Within r2SCAN meta-GGA, MgPH₂Br (I2₁2₁2₁, No. 24) is found to have an E_f of -0.66 eV/atom.